With HSE06, we obtain for IrF3 (R-3c) a calculated minimum direct energy gap of 3.223 eV. With r2SCAN+SOC, we obtain for the (11-20) surface of CsIBr2 (R-3m) (16.1 Å film) a calculated minimum direct energy gap of 2.163 eV. Calculations on a (112̄0) slab of NbLa₂MgO₆ (R3̄) (d_slab = 11.4 Å) with SG4 yield a calculated minimum direct energy gap of 0.442 eV. Calculations on a 2D sheet of ZrHf₄S₄Se₆ (Cm) (thickness 1 layer) with HISS yield a calculated minimum direct energy gap of 1.827 eV. With HSE06, we obtain for the (11-20) surface of InGa4P2Sb3 (R3m) (4.2 Å film) a calculated minimum direct energy gap of 2.137 eV. Calculations on a (110) slab of SnSi₂Ge₃ (C2/m) (7.9 Å slab, dangling bonds saturated with H) with LAK yield a calculated minimum direct energy gap of 1.646 eV. Calculations on a (100) slab of ZnLiNaO₂ (C2/m) (d_slab = 10.5 Å) with HISS yield a calculated minimum direct energy gap of 4.181 eV. With HSE06+D3, we obtain for HfZr2S3Se3 (R3) a calculated minimum direct energy gap of 2.112 eV and a mh* (harmonic average over directions) of 0.320 m_e. Calculations on a (110) slab of AuBa₂P (Fm3̄m) (d_slab = 13.8 Å) with r2SCAN+D3(BJ)-ATM+SOC yield a calculated minimum direct energy gap of 0.802 eV. With HSE06, we obtain for V₂TiBaO₈ (P3̄m1) a calculated minimum direct energy gap of 3.826 eV. Calculations on a (101̄0) thin film of BiSrNa (≈7-Å-thick layer with the outermost Sr substituted by Ba, indices in the ordered crystal's lattice basis) with HISS+SOC yield a calculated minimum direct energy gap of 0.452 eV. With r²SCAN, we obtain for a (112̄0) slab of Ca₂NCl (P6₃/mmc) (d_slab = 5.4 Å) a calculated minimum direct energy gap of 1.105 eV.